Calculated properties

1. orthorhombic SrLa3Al2 (space group Pmc2_1): r²SCAN 5d orbital population per La atom (occupied states) 2.3, centre of gravity of the occupied La 5d states with respect to the Fermi energy -1.36 eV, 4f orbital population per La atom (occupied states) 0.1, centre of gravity of the occupied La 4f states with respect to the Fermi energy -0.87 eV, 3p orbital population per Al atom (occupied states) 2.4, centre of gravity of the occupied Al 3p states with respect to the Fermi energy -1.23 eV
2. RbAgPb2Br6 (space group R3): r²SCAN+rVV10 6p orbital population per Pb atom (occupied states) 1.4, 4p orbital population per Br atom (occupied states) 5.5, centre of gravity of the occupied Br 4p states with respect to the top of the valence band -1.99 eV
3. TlGeAsTe3 (space group P21/m): r²SCAN+rVV10 5s orbital population per Te atom (occupied states) 1.8, centre of gravity of the occupied Te 5s states with respect to the top of the valence band -11.16 eV, 5p orbital population per Te atom (occupied states) 4.1, centre of gravity of the occupied Te 5p states with respect to the top of the valence band -2.72 eV
4. tetragonal Ba2AgAu4Ge3 (space group P-4m2): r²SCAN 5p orbital population per Ba atom (occupied states) 6.0, centre of gravity of the occupied Ba 5p states with respect to the Fermi energy -13.49 eV, 4d orbital population per Ag atom (occupied states) 9.9, centre of gravity of the occupied Ag 4d states with respect to the Fermi energy -4.71 eV, 5d orbital population per Au atom (occupied states) 9.7, centre of gravity of the occupied Au 5d states with respect to the Fermi energy -4.77 eV
5. orthorhombic Cu3SeS (space group Ama2): r²SCAN 3d orbital population per Cu atom (occupied states) 9.7, centre of gravity of the occupied Cu 3d states with respect to the Fermi energy -2.43 eV, 4p orbital population per Se atom (occupied states) 4.9, centre of gravity of the occupied Se 4p states with respect to the Fermi energy -3.52 eV, 3p orbital population per S atom (occupied states) 5.0, centre of gravity of the occupied S 3p states with respect to the Fermi energy -4.43 eV
6. orthorhombic ScFeGe3 (space group Pbcm): r²SCAN 4p orbital population per Ge atom (occupied states) 2.8, centre of gravity of the occupied Ge 4p states with respect to the Fermi energy -3.07 eV
7. tetragonal ScMg14In (space group P4/mmm): r²SCAN 3d orbital population per Sc atom (occupied states) 2.3, centre of gravity of the occupied Sc 3d states with respect to the Fermi energy -0.91 eV, 5s orbital population per In atom (occupied states) 1.8, centre of gravity of the occupied In 5s states with respect to the Fermi energy -5.52 eV, 5p orbital population per In atom (occupied states) 3.5, centre of gravity of the occupied In 5p states with respect to the Fermi energy -2.72 eV
8. trigonal Nb4Ge2CN (space group P-3m1): r²SCAN 2p orbital population per C atom (occupied states) 3.2, centre of gravity of the occupied C 2p states with respect to the Fermi energy -4.65 eV, 2p orbital population per N atom (occupied states) 4.0, centre of gravity of the occupied N 2p states with respect to the Fermi energy -6.48 eV
9. monoclinic platinum(V) fluoride (PtF5) (space group P2_1/c): r²SCAN+rVV10 5d orbital population per Pt atom (occupied states) 7.1, centre of gravity of the occupied Pt 5d states with respect to the Fermi energy -4.54 eV, 2p orbital population per F atom (occupied states) 5.4, centre of gravity of the occupied F 2p states with respect to the Fermi energy -3.49 eV
10. cubic CuAgSb (space group F-43m): r²SCAN 5p orbital population per Sb atom (occupied states) 3.9, centre of gravity of the occupied Sb 5p states with respect to the Fermi energy -3.31 eV
11. monoclinic CrNi3Ir (space group P2_1/m): r²SCAN 3d orbital population per Cr atom (occupied states) 5.0, centre of gravity of the occupied Cr 3d states with respect to the Fermi energy -2.35 eV, 3d orbital population per Ni atom (occupied states) 8.8, centre of gravity of the occupied Ni 3d states with respect to the Fermi energy -2.16 eV, 5d orbital population per Ir atom (occupied states) 8.0, centre of gravity of the occupied Ir 5d states with respect to the Fermi energy -3.77 eV
12. tetragonal Ir3PtGa4 (space group P4/mmm): r²SCAN 5d orbital population per Ir atom (occupied states) 8.1, centre of gravity of the occupied Ir 5d states with respect to the Fermi energy -3.26 eV, 5d orbital population per Pt atom (occupied states) 9.0, centre of gravity of the occupied Pt 5d states with respect to the Fermi energy -4.03 eV, 4s orbital population per Ga atom (occupied states) 1.0, centre of gravity of the occupied Ga 4s states with respect to the Fermi energy -8.39 eV
13. tetragonal Sc2Ir5AlSi2 (space group P4/mbm): r²SCAN 3d orbital population per Sc atom (occupied states) 1.8, centre of gravity of the occupied Sc 3d states with respect to the Fermi energy -2.97 eV, 5d orbital population per Ir atom (occupied states) 8.1, centre of gravity of the occupied Ir 5d states with respect to the Fermi energy -3.43 eV, 3p orbital population per Al atom (occupied states) 2.3, centre of gravity of the occupied Al 3p states with respect to the Fermi energy -4.05 eV
14. Tl3PaI2Cl6 (space group C2/m): r²SCAN+rVV10 6s orbital population per Tl atom (occupied states) 2.0, centre of gravity of the occupied Tl 6s states with respect to the top of the valence band -4.20 eV, 6p orbital population per Tl atom (occupied states) 0.8, 6d orbital population per Pa atom (occupied states) 2.5, 5f orbital population per Pa atom (occupied states) 1.6, centre of gravity of the occupied Pa 5f states with respect to the top of the valence band -3.12 eV
15. monoclinic Sr2Pt2Ga3Sn (space group Cm): r²SCAN 5d orbital population per Pt atom (occupied states) 9.1, centre of gravity of the occupied Pt 5d states with respect to the Fermi energy -3.62 eV, 4s orbital population per Ga atom (occupied states) 1.3, centre of gravity of the occupied Ga 4s states with respect to the Fermi energy -6.25 eV, 4p orbital population per Ga atom (occupied states) 2.4, centre of gravity of the occupied Ga 4p states with respect to the Fermi energy -2.88 eV
16. orthorhombic Sc5Co2In4 (space group Pbam): r²SCAN 3d orbital population per Sc atom (occupied states) 1.9, centre of gravity of the occupied Sc 3d states with respect to the Fermi energy -1.60 eV, 3d orbital population per Co atom (occupied states) 7.9, centre of gravity of the occupied Co 3d states with respect to the Fermi energy -1.63 eV, 5s orbital population per In atom (occupied states) 1.2, centre of gravity of the occupied In 5s states with respect to the Fermi energy -5.95 eV